At the r2SCAN, for one domain at 0 K level, LiMg2TaN3F (Amm2, orthorhombic) shows a size of the longitudinal piezoelectric coefficient d along c of 9.8 pC/N.
At the Meep, on r2SCAN+rVV10 with the gap of HSE06 level, WTeSe (P6_3mc, hexagonal) shows a wire-grid extinction ratio at 365 nm of 38.5 dB and a wire-grid transmittance at 365 nm of 60 %.
At the r2SCAN level, TmB3O6 (Ibam, orthorhombic) (remark: 4f moments left out) shows a net magnetic moment of 0.0 μB per atom.
According to r2SCAN, Li3Cd2SiAs (P-4m2, tetragonal) has a volume of 18 Å³ per atom.